Simulation summary

Re₆V₅Si (#65) by MACE-MPA-0 (machine-learned potential) => bulk modulus B 330 GPa
Pt₂Ag₇ (#139) by PET-OMat-S (machine-learned potential) => bulk modulus B 113 GPa
Pd4NiAgIn6 (I4/mmm) by r²SCAN => bulk modulus B 122 GPa
MnCuSrGe₂ (#119) by LDA => bulk modulus B 83 GPa
GaAl₂CuRu₂ (#139) by PET-OMat-S (machine-learned potential) => bulk modulus B 158 GPa
ZnSnO₃ (zinc metastannate) (#155) by PBEsol => bulk modulus B 171 GPa
HgZnCd₄S₆ (#1) by Stillinger-Weber (force field) => bulk modulus B 64 GPa
Zn₅Hg₃S₅Se₃ (#156) by Stillinger-Weber (force field) => bulk modulus B 76 GPa
C₈H₆Te₂ (#14) by rVV10 => bulk modulus B 13 GPa
La2PtAuGa4Al8 (I4/mmm) by PBEsol => bulk modulus B 96 GPa
BaPb (P-1) by PBEsol (remark: doubtful: it relaxed to a cell whose proportions differ from the given one's by over 8%) => bulk modulus B 28 GPa
RuW₂ (#164), on the lattice of V2Ru by r²SCAN => bulk modulus B 555 GPa
InGaPSb (P2221), on the lattice of InAlPSb by r²SCAN => bulk modulus B 58 GPa
AlB6N7 (R3) by GFN1-xTB (tight binding) => bulk modulus B 113 GPa
Cu₅Ag (#10) by PBEsol => bulk modulus B 156 GPa
Ca₃PbS₄ (#65) by PET-OMat-S (machine-learned potential) => bulk modulus B 55 GPa
Mn5Ge2 (C2/c) by PET-OMat-S (machine-learned potential) => bulk modulus B 111 GPa
Ni₇W₆ (#166) by MEAM (force field) => bulk modulus B 326 GPa
YLi₂AsO₄ (#10) by MACE-MPA-0 (machine-learned potential) => bulk modulus B 83 GPa
ScAlO₃ (scandium aluminate) (#11) by MACE-MPA-0 (machine-learned potential) => bulk modulus B 141 GPa; vs experiment: ScAlO3 (orthorhombic perovskite, Pnma): bulk modulus 218 GPa (298 K)
CuCo₃Nb₂ (#166) by HSE12 => bulk modulus B 214 GPa
Ti₆NO (#148) by PBEsol => bulk modulus B 165 GPa
Zr4PbC2Se (P-6m2) by r²SCAN => bulk modulus B 138 GPa
Ti6MoCu (Pmmm) by MACE-MPA-0 (machine-learned potential) => bulk modulus B 119 GPa